Simulation summary

| Crystal | Symmetry | Case | Theory | Remark | Result |
|---|---|---|---|---|---|
| Mg2CoAs2O8 | P-1 | - | TASK | - | magnetic moment 0.23 μ_B/atom |
| MgZnS<sub>2</sub>(010) | #62 | 3.7 Å thick | DFT (PBEsol) | doubtful: the cells may differ in a second way, such as a distortion that only some of them made, so their differences needn't come from the stated change | surface energy 0.46 J m⁻² |